## pristine tantalum (110) substrate, surface Ta atom (bonded to 10 Ta, and to 2 C of the adsorbate; 0.1 Å above the adsorbate-free surface's top heavy atom) beside reacted hexafluorobutadiene (split into 4 × F (on Ta) and C4F2 (on Ta)), coverage 0.81 × 10¹⁴ cm⁻²
r2SCAN on r2SCAN+rVV10 geometries results
remark: other products may be lower
Ta Bader charge (ground state): 0.32 e
atoms-in-molecules (AIM) charge on Ta with the core vacancy present and its charge counted: -0.39 e

## one Ta atom on free-standing monolayer 1H-MoS2 with one S vacancy in the upper face, at 2% biaxial tension, where it lands from below
r2SCAN+rVV10 results
Bader charge of Ta: 1.47 e
Hirshfeld atomic spin moment, Ta: 0.07 μB
total magnetic moment: 1 μB
shortest tantalum–molybdenum distance: 2.31 angstrom
shortest tantalum–sulfur distance: 2.31 angstrom